Computed values

SnRuCoMn (F$\bar{4}$3m)
functional: DFT-r2SCAN
bulk modulus: 167 GPa